{"formula": "AgCuCo2", "sg": "Pmm2, no. 25", "xc": "LDA", "magnetic moment per atom [μ_B/atom]": 0.8}
{"formula": "Ag3Ni", "case": "slab cut parallel to the (111) plane, about 9 Å thick, with Pt for the outermost Ag", "xc": "GGA-PBEsol", "magnetic moment per atom [μ_B/atom]": 0.2}
{"formula": "FeCo2Ni2", "sg": "C2/m", "case": "(100) surface, 3.5 Å film", "xc": "GGA-PBEsol", "magnetic moment per atom [μ_B/atom]": 1.6}
{"formula": "ReMoW2SeS7", "case": "freestanding sheet", "xc": "GGA-PBEsol", "magnetic moment per atom [μ_B/atom]": 0.1}
{"formula": "L12 Fe3Ge", "xc": "GGA-PBEsol", "magnetic moment per atom [μ_B/atom]": 1.6, "observed": "saturation moment per atom 1.65 μB (cubic L1_2 (ε1), 0 K)"}
{"formula": "NiPt", "sg": "R-3m", "xc": "LDA", "magnetic moment per atom [μ_B/atom]": 0.5, "observed": "NiPt (disordered, Fm-3m): saturation moment per atom 0.25 μB (disordered, vibrating sample magnetometer)"}
{"formula": "FePd", "sg": "P-6m2", "case": "(11-20) surface, 4.1 Å film", "xc": "GGA-PBE", "magnetic moment per atom [μ_B/atom]": 1.7}
{"formula": "Ga2CrMn (110)", "sg": "Fm-3m, no. 225", "case": "8.2 Å film", "xc": "LDA", "magnetic moment per atom [μ_B/atom]": 1.2}
{"formula": "awaruite (FeNi3)", "xc": "vdW-DF-cx", "magnetic moment per atom [μ_B/atom]": 1.2, "observed": "saturation moment per atom 1.2 μB (Cu3Au type, ordered, approximate)"}
{"formula": "Cu4Co (100)", "sg": "C2/m, no. 12", "case": "14.6 Å film", "xc": "GGA-PBEsol", "magnetic moment per atom [μ_B/atom]": 0.3}
{"formula": "PdCoFe2 (110)", "sg": "P4/mmm, no. 123", "case": "3.8 Å film", "xc": "GGA-PBE", "magnetic moment per atom [μ_B/atom]": 2.0}
{"formula": "CuCo3", "sg": "Pm-3m, no. 221", "xc": "GGA-PBEsol", "magnetic moment per atom [μ_B/atom]": 1.3}